Computed values

crystal & system & method & remark & lower limit of log10 of the uptake rate on NiSi(010) over that on SiOCH (250 °C) & lower limit of log10 of the uptake rate on NiSi(010) over that on SiOCH (350 °C) & upper limit of log10 of the uptake rate on NiSi(010) over that on SiOCH (250 °C) & upper limit of log10 of the uptake rate on NiSi(010) over that on SiOCH (350 °C) \\
\hline
bare NiSi(010), in the setting Pnma, whose b is the shortest axis versus methylated amorphous SiO2 (a model of SiOCH), with 2.8 Si-CH3 and 1.4 OH per nm² & initial uptake of tricarbonyl(2,3-dimethylbutadiene)ruthenium with no inhibitor, under 10 Pa of precursor & transition-state theory on rev-vdW-DF2//r2SCAN+rVV10 (no better than guessing on published processes) & this method missed its lab check on sticking probabilities; first steps on ideal surfaces, not a film's selectivity; one patch of a glass that a learned potential made; the limits are for a further step that takes 1 s or no time; the slab has a lower form; the slab may have a lower form; this approach missed its lab check on selectivity; uptake on SiOCH may be too low & 12.1 & 9.1 & 14.5 & 14.0 \\